Calculated properties

According to r2SCAN+D3(BJ), a sheet of Ti2TeSe6 [C2/m] (3 layers) has an electron affinity of 5.28 eV.

At the vdW-DF-cx level, the (110) surface of magnesium ruthenium cobalt silicide (MgRuCoSi) [No. 216] (6.2 Å film) shows a density of states within about 0.2 eV of the Fermi level of 1.097 states/eV per atom.

According to PBEsol, V substituting for Cr (site 3 of 3) in Cr5MnRh6 [Cmmm] (1 in 15) (remark: not the ground state; doubtful) has a lattice constant a of 3.730 Å, a lattice constant b of 11.28 Å, a lattice constant c of 7.225 Å, a mean distance from the doped site to its 12 nearest neighbours of 2.635 Å and a change in volume per atom of 0.194 %.

According to LDA, C15 TiCo2 [No. 227] has a density of states within about 0.4 eV of the Fermi level of 1.427 states/eV per atom.

According to rev-vdW-DF2, a nanosheet of Ga2TeSe [No. 186] (3 layers) (remark: doubtful) has an ionization potential of 5.66 eV.

At the optB88-vdW level, In_Si in scandium zinc silicide (Sc3Zn4Si2) [No. 157] (1 in 6) (remark: doubtful: it includes the strain energy of another functional's geometry) shows a substitution energy of 1.03 eV.

According to r²SCAN, neutral W_Mn (site 1 of 4) in intermetallic W3MoMn8 [No. 156] (36-atom cell) has a mean outward shift of the defect site's first shell of neighbours of 0.079 Å and a largest shift of a host atom of 0.081 Å.

At the rSCAN level, Ga3Al3SbP2As3 [No. 8] (remark: doubtful: it includes the strain energy of another functional's geometry) shows an energy of formation of -0.51 eV per atom.

At the TM level, tin indium gold sulfide (Sn2In3AuS8) [No. 160] shows a density of states within about 0.4 eV of the Fermi level of 0.106 states/eV per atom.

According to rVV10, neutral Va_S (site 2 of 4) in niobium tungsten molybdenum sulfide (NbW2MoS8) [No. 44] (24-atom cell, from the pure elements) has a defect formation energy of 2.78 eV.

According to rVV10, ZrMoS2Te2 [Cm] has a bulk modulus of 41 GPa.

According to r²SCAN, D022 VAl3 [I4/mmm] has a density of states within about 0.4 eV of the Fermi level of 0.248 states/eV per atom.

At the r2SCAN+rVV10 level, the (10-10) surface of intermetallic ScPtNiGa [No. 186] (10.8 Å film) shows a work function of 3.89 eV.

At the HSE06 level, the (010) surface of titanium telluride (Ti2Te3) [No. 12] (5.6 Å film) (remark: doubtful: it includes the strain energy of another functional's geometry) shows a surface energy of 0.62 J/m².

At the r²SCAN level, Cd_Zn in intermetallic FeZn2Al6 [No. 157] (1 in 12) shows a density of states within about 0.4 eV of the Fermi level of 0.381 states/eV per atom.

At the HSE06 level, Ag2Al [P4/nmm] (remark: doubtful: it includes the strain energy of another functional's geometry) shows an energy of formation of 0.01 eV per atom.

At the HSE06 level, a sheet of Sn2HfF8 [C2/m] (2 layers) shows a theoretical band gap of 5.53 eV.

At the r²SCAN level, the (11-20) surface of CrRh3 [P-6m2] (8.0 Å film) shows a density of states within about 0.2 eV of the Fermi level of 1.214 states/eV per atom.

According to r²SCAN, neutral Va_N (4-fold site) in barium titanium nitride (BaTiN2) [No. 129] (32-atom cell) (remark: doubtful) has a net spin moment of the cell of 0.111 μB and a largest spin moment on one atom of 0.012 μB.

According to PBEsol, intermetallic Ba3Au4Cu2 [No. 12] has a density of states within about 0.4 eV of the Fermi level of 0.412 states/eV per atom.

According to PBEsol+SOC, Fe_Al in MgAl2O4 spinel (1 in 16) has a net spin moment of the cell of 4.992 μB, a largest spin moment on one atom of 4.004 μB and a largest orbital moment on one atom, in size of 0.021 μB.

According to MS0, Na_Li (6-fold site) in lithium magnesium cobalt fluoride (Li2MgCoF6) [No. 146] (1 in 8) has a net spin moment of the cell of 12 μB and a largest spin moment on one atom of 2.782 μB.

At the HSE06 level, lead tin sulfide (PbSnS2) [No. 160] shows a theoretical widest gap near the Fermi level of 0.780 eV and a theoretical gap between filled and empty levels of 0.780 eV. When PbSnS2 (Pnma) is measured, the optical gap is 1.05 eV.

According to PBEsol, the (11-20) surface of BaIrGeO6 [No. 149] (5.1 Å film) (remark: not the ground state) has an electron affinity of 5.36 eV.